With DFT-r2SCAN, we obtain for an ordered alloy formed by replacing 1 out of every 16 Ru atoms with Sb in Ru [P6₃/mmc] (neutral Ru15Sb cell of symmetry P-6m2) a mean lattice parameter ⟨a⟩ (host-cell basis) of 2.725 Å and a c_avg (host-cell basis) of 4.314 Å. Calculations on an ordered alloy formed by replacing 1 out of every 16 W atoms with Ge in W [Im-3m] (neutral W15Ge cell of symmetry Pm-3m) with DFT-r2SCAN yield a mean lattice parameter ⟨a⟩ (host-cell basis) of 3.159 Å.